DFT results

r²SCAN predicts that Ca2ZrTiO6 (R3, No. 146) has a magnetic moment of 0.0 μB/atom.
r²SCAN predicts that YbF3 (Pnma, No. 62) (remark: the magnetic order is undecided) has a magnetic moment of 0.2 μB/atom.
r2SCAN+U gives Rb2LiCoF6 (P63mc, No. 186) (remark: the magnetic order is undecided) a magnetic moment of 0.0 μB/atom.
HSE06+D3 gives Na2Se (P63/mmc, No. 194) a magnetic moment of 0.0 μB/atom.
r²SCAN predicts that Ti4P7 (Pm) has a magnetic moment of 0.0 μB/atom.
r²SCAN gives Sc2PtBe (Fm-3m, No. 225) a magnetic moment of 0.0 μB/atom.
r²SCAN predicts that defect chalcopyrite HgAl2S4 has a magnetic moment of 0.0 μB/atom.
r2SCAN+rVV10 gives LaAcFe2O6 (R-3) a magnetic moment of 0.0 μB/atom.
GGA-PBE predicts that L12 LuPt3 has a magnetic moment of 0.0 μB/atom.
r²SCAN gives CsFeTiO4 (Ima2, No. 46) a magnetic moment of 0.0 μB/atom.
r²SCAN predicts that NaLaMg7As6 (R3, No. 146) has a magnetic moment of 0.0 μB/atom.
r²SCAN predicts that KMo2O6 (Pmmn, No. 59) has a magnetic moment of 0.0 μB/atom.
r2SCANh predicts that BiHfO3Br (C2/m, No. 12) has a magnetic moment of 0.0 μB/atom.
r²SCAN predicts that BaMn2GeAs (P4/mmm) has a magnetic moment of 0.0 μB/atom.
HSEsol gives AgSi2BP4 (I-4, No. 82) a magnetic moment of 0.0 μB/atom.
r²SCAN gives LiBeP (P63mc, No. 186) a magnetic moment of 0.0 μB/atom.